breithauptite (nickel antimonide) (space group P63/mmc); r²SCAN; incompressibility: 125 GPa